DFT results

| Compound | Symmetry | Case | Functional | Remark | Result |
|---|---|---|---|---|---|
| InGaSc2N4 | No. 160 | fixed InGaAl2N4 cell | r²SCAN | - | theoretical smallest valence-to-conduction band gap at the same k-point 2.206 eV |
| FeB | No. 63 | (001) plane strained biaxially by +1.2% | r²SCAN | without LO-TO splitting | highest phonon wavenumber at q = 0 (without LO–TO splitting) 821 cm^-1 |
| LiYTe2 | No. 164 | - | MACE-MPA-0 (machine-learned potential) | - | bulk modulus B 25 GPa |
| YScGa2N4 | P4mm | - | MACE-MPA-0 (machine-learned potential) | - | frequency of the lowest Γ-point optical mode (negative values denote imaginary frequencies) -264.8 cm^-1 |
| 1T-PdTe2 | - | - | PBEsol+DMFT | - | largest persistent d-electron local moment in the paramagnet 0.014 Bohr magnetons; largest instantaneous d-electron local moment 0.814 Bohr magnetons; quasiparticle mass renormalisation 1.018 |
| MgIn2ZrN4 | No. 121 | - | r²SCAN | - | total (electronic + ionic) dielectric constant 11.2 |
| Ba2RhPd | No. 160 | +0.75% uniaxial strain parallel to [1-100] | HISS+SOC | - | mean atomic volume 38.4 Å3/atom |
| W10AgAu | No. 12 | fixed Ta10AgAu cell | LDA | - | theoretical band-gap energy 0.00 eV |
| HfPdNi2Ge2 | No. 99 | (001) plane strained biaxially by +1% | r²SCAN | doubtful | ħω_p,c 2.894 eV |
| Ca2ZnNi2 | No. 71 | (100) plane strained biaxially by -0.8% | r²SCAN | - | unit-cell parameter a 4.157 Å; unit-cell edge length b 5.199 Å; lattice constant c 8.674 Å; mass density 4.657 g/cm³; nearest-neighbor distance averaged over all atoms 2.658 Å; d_min(Zn–first shell) 2.467 Å |
| Ag2HgSnSe2Te2 | No. 42 | - | PET-OMAD-S (machine-learned potential) | - | formation enthalpy -0.13 eV atom⁻¹ |
| Mg2ZnO3 | No. 71 | - | rigid-ion Morse (force field) | - | mean atomic volume 9.4 Å3/atom |